Within HSE06 hybrid DFT, Sn2TaTi3 (space group No. 164) is found to have a density of states within about 0.4 eV of the Fermi level of 0.564 states/eV per atom. Within HSE06 hybrid DFT, a gallium substitutional on germanium (9-fold site) in Zr5Ge3 (space group No. 69) (sublattice concentration 1/12) is found to have a density of states within about 0.4 eV of the Fermi level of 0.685 states/eV per atom. Within DFT (PBEsol), AuNa5Br3Cl (space group No. 8) is found to have a hole mass (harmonic mean over directions) of 1.298 m_e and an energy of mixing from Na5AuCl4 and Na5AuBr4 in the C2/m structure of 2.128 meV/atom. A neutral native barium interstitial in Pd3Ba4 (space group No. 220) (28-atom supercell, Ba-rich conditions) was studied in BEEF-vdW (remark: doubtful: it includes the strain energy of another functional's geometry), where its formation energy equals 2.56 eV. A (11-20)-oriented film of hafnium nitride (approx. thickness 8 Å, Zr instead of the outermost Hf) was studied in r2SCAN meta-GGA, where its work function equals 3.37 eV. Within HSEsol+SOC, the (010) surface plane of BaO3 (space group No. 41) (10.7 Å thick film) is found to have an ionization potential of 5.29 eV. Within r2SCAN+rVV10, Ga2NiPtSr (space group No. 129) is found to have a density of states within about 0.4 eV of the Fermi level of 0.493 states/eV per atom. A neutral vacancy on the lanthanum sublattice in LaK2RbBr6 (space group No. 146) (periodic cell with 40 atoms) was studied in AM05, where its net spin moment of the cell equals 2.998 μB and its largest spin moment on one atom equals 0.355 μB. Within HSE06 hybrid DFT, the (100) surface plane of IrSrGe3 (space group No. 107) (8.9 Å thick film) is found to have a calculated band gap of 0.00 eV. Within DFT (PBEsol), the (100) surface of Ga4P3Sb (space group I-42m) (8.4 Å film) is found to have a mean distance to the nearest neighbour of 2.380 Å, a distance between the film's outermost nuclei of 6.591 Å and a shortest distance between two atoms of 2.320 Å. Within HSE06 hybrid DFT, a gallium substitutional on aluminum in AlMn4Ge (space group No. 26) (sublattice concentration 1/4) is found to have a density of states within about 0.4 eV of the Fermi level of 0.346 states/eV per atom, a spin polarisation near the Fermi level of -24.68 %, a net spin moment of the cell of 63.88 μB and a largest spin moment on one atom of 4.192 μB. Within DFT (PBEsol), a (100)-oriented film of CuPd2Sc (t_film ≈ 10 Å, surface ∥ parent {110}_tet) is found to have a density of states within about 0.2 eV of the Fermi level of 0.438 states/eV per atom. A sheet of Hf3TiS4Se4 (space group Pm) (2 layers) was studied in HSE06+D3, where its electron affinity equals 5.20 eV. Within r2SCAN meta-GGA, the (10-10) surface of NaSrBi (space group P-62m) (14.4 Å film) is found to have a surface energy of 0.63 J/m². The (100) surface plane of Pt2La2Ca (space group No. 127) (4.0 Å thick film) was studied in HSE06 hybrid DFT, where its work function equals 2.25 eV. MoNbTaS5Se (space group No. 1) was studied in r2SCAN+D3(BJ), where its density of states within about 0.4 eV of the Fermi level equals 0.580 states/eV per atom, its shear modulus (Hill average) equals 34.34 GPa, its Young's modulus (Hill average) equals 84.98 GPa, its energy of mixing from Ta2MoS5Se and Nb2MoS5Se in the Cm structure equals -0.372 meV/atom and its Poisson's ratio (Hill average) equals 0.237.